First-principles data

Boltzmann equation in the hybrid HSE06 run on GaAl2P3 [Cc, no. 9] finished: ratio of the best direction's lattice thermal conductivity to the worst's at 300 K by the Boltzmann equation in HSE06 = 1.18, lattice thermal conductivity in its worst direction at 300 K by the Boltzmann equation in HSE06 = 36.23 W/(m K), mean width of the phonons, as a share of their frequency, at 300 K by the Boltzmann equation in HSE06 = 0.41 %, mean lattice thermal conductivity at 300 K by the Boltzmann equation in HSE06 = 39.94 W/(m K), mean lattice thermal conductivity in HSE06 at 300 K in grains of 20 nm = 5.46 W/(m K)
Boltzmann equation in the hybrid HSE06+D3 run on InGeTe [R-3m, no. 166] (remark: without scattering by electrons, k-mesh untested) finished: ratio of the best direction's lattice thermal conductivity to the worst's at 300 K by the Boltzmann equation in HSE06 = 4.12, lattice thermal conductivity in its worst direction at 300 K by the Boltzmann equation in HSE06 = 3.15 W/(m K), mean lattice thermal conductivity in HSE06 at 300 K = 9.7 W/(m K)
Boltzmann equation in the hybrid HSE06 run on Cd(VO)2(PO4)2 [Fdd2, no. 43] (remark: without scattering by spins) finished: ratio of the best direction's lattice thermal conductivity to the worst's at 300 K by the Boltzmann equation in HSE06 = 1.24, lattice thermal conductivity in its worst direction at 300 K by the Boltzmann equation in HSE06 = 1.24 W/(m K), mean lattice thermal conductivity at 300 K by the Boltzmann equation in HSE06 = 1.37 W/(m K), mean lattice thermal conductivity in HSE06 at 300 K in grains of 50 nm = 1.3 W/(m K)
Boltzmann equation in the hybrid HSE06 run on NiV2Te2O10 [P-1, no. 2] (remark: without scattering by spins) finished: ratio of the best direction's lattice thermal conductivity to the worst's at 300 K by the Boltzmann equation in HSE06 = 1.71, lattice thermal conductivity in its worst direction at 300 K by the Boltzmann equation in HSE06 = 1.86 W/(m K), mean lattice thermal conductivity in HSE06 at 300 K = 2.7 W/(m K)
Boltzmann equation in the hybrid HSE06 run on BaCr2O4 [Pmmn, no. 59] (remark: without scattering by spins) finished: ratio of the best direction's lattice thermal conductivity to the worst's at 300 K by the Boltzmann equation in HSE06 = 2.59, lattice thermal conductivity in its worst direction at 300 K by the Boltzmann equation in HSE06 = 7.86 W/(m K), mean lattice thermal conductivity in HSE06 at 300 K = 15.73 W/(m K)
Boltzmann equation in the hybrid HSE06 run on double perovskite Ba2NiMoO6 [Fm-3m] (remark: without scattering by spins) finished: ratio of the best direction's lattice thermal conductivity to the worst's at 300 K by the Boltzmann equation in HSE06 = 1.00, lattice thermal conductivity in its worst direction at 300 K by the Boltzmann equation in HSE06 = 5.81 W/(m K), mean lattice thermal conductivity in HSE06 at 300 K = 5.81 W/(m K)
Boltzmann equation in the hybrid HSE06 run on barium manganese niobate (Ba3MnNb2O9) [P-3m1, no. 164] (remark: without scattering by spins) finished: ratio of the best direction's lattice thermal conductivity to the worst's at 300 K by the Boltzmann equation in HSE06 = 1.24, lattice thermal conductivity in its worst direction at 300 K by the Boltzmann equation in HSE06 = 2.87 W/(m K), mean lattice thermal conductivity at 300 K by the Boltzmann equation in HSE06 = 3.32 W/(m K), mean lattice thermal conductivity in HSE06 at 300 K in grains of 50 nm = 2.5 W/(m K)
Boltzmann equation in the hybrid HSE06 run on MnSb2O4 [P42/mbc] (remark: without scattering by spins) finished: ratio of the best direction's lattice thermal conductivity to the worst's at 300 K by the Boltzmann equation in HSE06 = 1.64, lattice thermal conductivity in its worst direction at 300 K by the Boltzmann equation in HSE06 = 1.95 W/(m K), mean lattice thermal conductivity in HSE06 at 300 K = 2.4 W/(m K)
Boltzmann equation in the hybrid HSE06 run on CrTiSbO6 [P42nm, no. 102] (remark: without scattering by spins) finished: ratio of the best direction's lattice thermal conductivity to the worst's at 300 K by the Boltzmann equation in HSE06 = 1.11, lattice thermal conductivity in its worst direction at 300 K by the Boltzmann equation in HSE06 = 19.64 W/(m K), mean lattice thermal conductivity in HSE06 at 300 K = 20.38 W/(m K)
Boltzmann equation in the hybrid HSE06 run on BaSrFe4O8 [P-31m, no. 162] (remark: without scattering by spins) finished: ratio of the best direction's lattice thermal conductivity to the worst's at 300 K by the Boltzmann equation in HSE06 = 1.32, lattice thermal conductivity in its worst direction at 300 K by the Boltzmann equation in HSE06 = 1.11 W/(m K), mean lattice thermal conductivity in HSE06 at 300 K = 1.35 W/(m K)
Boltzmann equation in the hybrid HSE06 run on SrCaMnO4 [I4mm, no. 107] (remark: without scattering by spins) finished: ratio of the best direction's lattice thermal conductivity to the worst's at 300 K by the Boltzmann equation in HSE06 = 1.75, lattice thermal conductivity in its worst direction at 300 K by the Boltzmann equation in HSE06 = 3.26 W/(m K), mean lattice thermal conductivity at 300 K by the Boltzmann equation in HSE06 = 4.91 W/(m K), mean lattice thermal conductivity in HSE06 at 300 K in grains of 50 nm = 3.4 W/(m K)
Boltzmann equation in the hybrid HSE06 run on PbGd2Se4 [P2/m] (remark: without scattering by spins) finished: ratio of the best direction's lattice thermal conductivity to the worst's at 300 K by the Boltzmann equation in HSE06 = 1.81, lattice thermal conductivity in HSE06 at 300 K in the worst direction = 0.75 W/(m K), mean lattice thermal conductivity at 300 K by the Boltzmann equation in HSE06 = 1.08 W/(m K)